- zinc-blende GaAs [F-43m], C on As's site, charge -1, Td symmetry, local vibrational mode: the only one, 3-fold degenerate: r2SCAN Δω_harm (¹²C→¹³C at defect C) -20.7 cm⁻¹
- bare molybdenum(110), reaction benzotriazole → C6H4N3* + H* (by C-H scission), 1.12 nm² cell: rev-vdW-DF2//r²SCAN+rVV10 (remark: r2SCAN+rVV10 missed its lab check on barriers) activation barrier from the adsorbed state 0.72 eV, saddle-point energy relative to the isolated reactants -3.00 eV
- isolated Li atom on defective free-standing ML 1T-PtSe₂ (one V_Se, upper Se sublayer), where it lands from below: r²SCAN+rVV10 (remark: this method missed its lab check) out-of-plane position relative to the sheet centre plane -2.59 angstrom
- aqueous cleavage of the Si-O bond of Si(OH)-O at a corner of the cube Si8O12, whose other corners bear H (a cluster model of SiO2) by F⁻, 3 further explicit waters, etchant at 1 mol/L, associative path: ωB97M-V/C-PCM//B3LYP-D4 (remark: this method missed its lab check) Gibbs energy change ΔG for forming the prereaction complex from the separated reactants at 25 °C -13.3 kJ mol⁻¹, G(TS1) − G(separated reactants) for Si–F formation at 25 °C 109.2 kJ mol⁻¹, Gibbs free energy of the intermediate (adduct) relative to the separated reactants at 25 °C -5.0 kJ mol⁻¹, ΔG of TS2 vs. separated reactants (Si–O cleavage, 25 °C) 54.4 kJ mol⁻¹, Gibbs energy ΔG of the post-reactive complex relative to the reactants at infinite separation (25 °C) 20.9 kJ mol⁻¹
- CF₃COOH/CoSi₂(111) adsorption system, bare substrate with Si-Co-Si trilayer termination, coverage 0.91 per nm², intact: r²SCAN+rVV10 (remark: distant slab atoms move, so it may depend on the cell's size; at best metastable, as a reacted form is lower in r2SCAN+rVV10) surface deformation energy 0.92 eV, adsorbate distortion energy 3.67 eV, interaction energy of adsorbate and substrate frozen in their adsorbed geometries -5.79 eV, nonlocal dispersion contribution to the adsorption energy -0.40 eV
- bare (0001) face of alpha-phase Al₂O₃, etch step *Al + *OH + HF(g) → *Al-F + H2O(g) (HF turning OH into H2O; once the site has reacted with 1 HF), 1.37 nm² cell: ωB97M-V//r²SCAN+rVV10 (remark: not checked against measurements; a barrierless path may exist; a higher saddle may lie on the way; a lower path may exist; a surface atom is also pulled from its site; the saddle covers only a later part of the step) activation energy from the adsorbed state 2.04 eV, ΔETS (relative to the separated reactants) 1.37 eV
- 4H-SiC [P63mc], Ta on C's site, 4H polytype, quasi-cubic (k) C site, charge +1, Ta relaxed off the site, no free-carrier scattering, 1e20 defects/cm³: r²SCAN + T-matrix and Boltzmann transport (remark: this method missed its lab check on dopants that give free carriers; the defect's scattering is probably a little low) in-plane (⊥ c) lattice thermal conductivity at 300 K 104 W/(m·K), c-axis lattice thermal conductivity κL at 300 K 95.7 W/(m·K)
- orthorhombic Hf₀.₅Zr₀.₅O₂ MIM structure (W(001) electrodes, O excess of 6.0 atoms/nm²), Hf atom (bonded to 7 O at 2.04 to 2.40 Å; 3.0 Å into the orthorhombic Hf0.5Zr0.5O2 from the electrode's outer plane that the polarization points away from) in a stack: r²SCAN ΔSCF (remark: atoms' shifts narrowly missed their lab check; one small model of the interface; the stack has a lower, rebuilt form; the shift's zero is unsure by a few tenths of an eV; the frozen core made Hf's shifts 21% too large in test molecules) Hf 4f XPS chemical shift referenced to the mean line of atoms 3 to 5.5 Å from the metal in orthorhombic Hf₀.₅Zr₀.₅O₂ -0.21 eV
- the gas-phase reaction Sn(OiPr)4 + HF → SnF(OiPr)3 + iPrOH: PBE0-D3(BJ) absolute value of the TS imaginary frequency 345 cm⁻¹, d(F-H) of the breaking bond in the transition state 1.110 angstrom, d(Sn-O) of the breaking bond in the transition state 2.050 angstrom, forming O-H bond length in the transition state 1.236 angstrom, forming Sn-F bond length in the transition state 2.312 angstrom
- isolated neutral Si–Co atom pair, lowest electronic state found, relative to the separate atoms: scalar-relativistic CCSD(T) (remark: not checked against measurements) E_int at R = 0.2 Å 7238.3 eV, E_int at R = 0.25 Å 4614.1 eV, E_int at R = 0.3 Å 3012.8 eV, E_int at R = 0.35 Å 2035.9 eV, E_int at R = 0.4 Å 1424.9 eV, E_int at R = 0.45 Å 1023.6 eV
- the gas-phase dissociative electron attachment e⁻ + P(NMe2)2 → P(NMe2)⁻ + NMe2: PBE0-D3(BJ)//ωB97X-D3(BJ) (remark: not checked against measurements) reaction threshold energy from thermochemistry at 0 K 2.09 eV
- tetragonal (P42/nmc) ZrO2 with Ce on 12.5% of the cation sites, clamped to the polar phase's (001) plane at -2% biaxial strain, in its own lowest orientation, one quasi-random Zr28Ce4O64 cell: r²SCAN+rVV10 average volume per cation 34.18 Å^3, σ∥ (mean in-plane stress, tensile positive) -2.5 GPa